Computed values

Formula & Space group & Method & Remark & Result \\
\hline
Ga$_{4}$Bi$_{3}$Sb (gallium bismuth antimonide) & P$\bar{4}$3m & optB88-vdW & doubtful: the pseudopotential, basis or grid may have caused an error & maximum phonon frequency at Γ (simulation cell) 191.5 1/cm \\
KCl2 & C2/m & PET-OMAD-S (machine-learned potential) & - & formation enthalpy -1.38 eV per atom \\
TiVS$_{2}$Te$_{2}$ & P$\bar{6}$m2 & rVV10 & - & DOS within ~0.2 eV of E$_{F}$ 0.771 states/eV per atom; spin polarization P close to the Fermi level 32.10 %; Voigt–Reuss–Hill shear modulus 13.34 GPa; VRH-averaged elastic modulus E 36.06 GPa; c$_{11}$ 87.06 GPa; c$_{12}$ 45.13 GPa \\
La$_{4}$Ga$_{2}$Al$_{4}$SnGe & Imm2 & LDA & - & theoretical band-gap energy 0.00 eV \\
NaLiSrSe$_{2}$ (sodium lithium strontium selenide) & P3m1 & HSE06 & - & energy of mixing ΔE$_{mix}$ (reference states: Li$_{2}$SrSe$_{2}$ and Na$_{2}$SrSe$_{2}$, both in space group P$\bar{3}$m1) 30.23 meV per atom \\
Ca$_{4}$Sn$_{2}$Se$_{5}$S & C2 & r²SCAN & - & volume 26.3 Å³ per atom \\
RbBaSrO$_{6}$I & R3 & GGA-PBEsol & - & c$_{33}$ 97.92 GPa; c$_{44}$ 18.11 GPa; Poisson's ratio (Hill) 0.296; polycrystalline longitudinal elastic wave velocity v$_{l}$ 3.962 km/s; aggregate shear-wave velocity V$_{S}$ 2.135 km/s; elastic Debye temperature θ$_{D}$ 269.6 K \\
SrHgAsH & P3m1 & GW (G₀W₀@HSE06) & - & theoretical band-gap energy 0.98 eV \\